First-principles data

| formula | space group | case | theory | remark | result |
|---|---|---|---|---|---|
| Mg2PN3 | Cmc21 | Co substituting for Mg, 1 in 12 | GGA-PBEsol | - | net spin magnetic moment per cell 3 μ_B; largest atomic spin magnetic moment 2.265 μ_B |
| ordered Cd₀.₇₅Zn₀.₂₅S | No. 6 | neutral vacant Cd site (Va(Cd)) (site 2 of 6), 32-atom host supercell | r2SCAN+D4 | doubtful: the moment doesn't fit the electron count, so bands are partly filled on this k-mesh | net spin magnetic moment per cell 1.553 μ_B; largest atomic spin magnetic moment 0.267 μ_B |
| AlCuCl₄ | No. 82 | Ti incorporated on the Al sublattice (Ti(Al)), sublattice concentration 1/5 | r²SCAN | - | net spin magnetic moment per cell 1 μ_B; largest atomic spin magnetic moment 0.849 μ_B |
| Ga₂Ca₂O₅ | No. 46 | Co incorporated on the Ga sublattice (Co(Ga)) (4-fold site), doped with 25% cobalt | TASK | - | net spin magnetic moment per cell 3.998 μ_B; largest atomic spin magnetic moment 2.993 μ_B |
| beta-HgS | F-43m | Co substituting for Hg, 1 in 16 | vdW-DF-cx | - | net spin magnetic moment per cell 2.968 μ_B; largest atomic spin magnetic moment 2.247 μ_B |
| MnB₂GeO₆ | No. 148 | neutral vacant O site (Va(O)), 40-atom host supercell | PBEsol+U | - | net spin magnetic moment per cell 20 μ_B; largest atomic spin magnetic moment 4.662 μ_B |
| BiTl₂NaI₆ | No. 146 | Te incorporated on the I sublattice (Te(I)) (site 1 of 2), sublattice concentration 1/18 | LDA | - | net spin magnetic moment per cell 1 μ_B; largest atomic spin magnetic moment 0.242 μ_B |
| ZnNi₄O₈ | No. 166 | Ir incorporated on the Ni sublattice (Ir(Ni)) (site 1 of 2), sublattice concentration 1/8 | r2SCAN+rVV10 | not the ground state; doubtful | net spin magnetic moment per cell 2.971 μ_B; largest atomic spin magnetic moment 1.670 μ_B |
| ramsdellite TiO₂ | No. 62 | Cr incorporated on the Ti sublattice (Cr(Ti)), sublattice concentration 1/8 | r2SCAN+rVV10 | - | net spin magnetic moment per cell 2 μ_B; largest atomic spin magnetic moment 1.735 μ_B |
| α-cristobalite GeO2 | P41212 | neutral Ge vacancy, 24-atom cell | LDA | - | net spin magnetic moment per cell 4 μ_B; largest atomic spin magnetic moment 0.991 μ_B |
| Pt₃HfS₈ | No. 12 | Al incorporated on the Pt sublattice (Al(Pt)) (site 2 of 2), sublattice concentration 1/9 | r2SCAN+D3(BJ) | doubtful | net spin magnetic moment per cell 0.283 μ_B; largest atomic spin magnetic moment 0.053 μ_B |
| BeP₂ | No. 15 | Al incorporated on the P sublattice (Al(P)) (site 1 of 5), sublattice concentration 1/16 | vdW-DF2 | - | net spin magnetic moment per cell 0.002 μ_B; largest atomic spin magnetic moment 0.000 μ_B |
| AlLaO₃ | No. 74 | Ge incorporated on the Al sublattice (Ge(Al)), doped with 25% germanium | PBE0 | doubtful | net spin magnetic moment per cell 0.222 μ_B; largest atomic spin magnetic moment 0.026 μ_B |
| OsBaF₆ | No. 166 | La incorporated on the Ba sublattice (La(Ba)), sublattice concentration 1/4 | LDA | - | net spin magnetic moment per cell 7.002 μ_B; largest atomic spin magnetic moment 1.405 μ_B |
| Zn₂CoSc₃ | No. 123 | neutral Sc-on-Co antisite (Sc(Co)), 24-atom host supercell | BEEF-vdW | doubtful | net spin magnetic moment per cell 0.166 μ_B |
| tialite (TiAl₂O₅) | - | Zn incorporated on the Al sublattice (Zn(Al)), sublattice concentration 1/12 | r²SCAN | - | net spin magnetic moment per cell 1 μ_B; largest atomic spin magnetic moment 0.251 μ_B |
| hexagonal GaYO₃ | No. 185 | Rh incorporated on the Ga sublattice (Rh(Ga)), sublattice concentration 1/6 | r²SCAN | - | net spin magnetic moment per cell 2 μ_B; largest atomic spin magnetic moment 1.268 μ_B |
| CsKS | P4/nmm | neutral K vacancy, 24-atom cell | RS-DDH | - | net spin magnetic moment per cell 1 μ_B; largest atomic spin magnetic moment 0.223 μ_B |
| ScIn2AlO6 | C2/m | N substituting for O (3-fold site), 1 in 24 | LDA | - | net spin magnetic moment per cell 1 μ_B; largest atomic spin magnetic moment 0.872 μ_B |
| VAl4O7 | Cmcm | Ti substituting for V, 1 in 4 | r2SCAN+D3(BJ) | - | net spin magnetic moment per cell 11 μ_B; largest atomic spin magnetic moment 2.411 μ_B |
| CdI2-type SiS₂ | No. 164 | Mn incorporated on the Si sublattice (Mn(Si)), sublattice concentration 1/9 | rev-vdW-DF2 | - | net spin magnetic moment per cell 3 μ_B; largest atomic spin magnetic moment 2.797 μ_B |
| perovskite CsCaH3 | Pm-3m | neutral H vacancy, 40-atom cell | r²SCAN | - | net spin magnetic moment per cell 0.999 μ_B; largest atomic spin magnetic moment 0.049 μ_B |
| Te₂O₃F₂ | No. 2 | P incorporated on the O sublattice (P(O)) (site 3 of 3), sublattice concentration 1/12 | mTASK | - | net spin magnetic moment per cell 1 μ_B; largest atomic spin magnetic moment 0.455 μ_B |
| ilmenite CdSnO3 | R-3 | Lu substituting for Sn, 1 in 8 | r²SCAN | - | net spin magnetic moment per cell 1 μ_B; largest atomic spin magnetic moment 0.092 μ_B |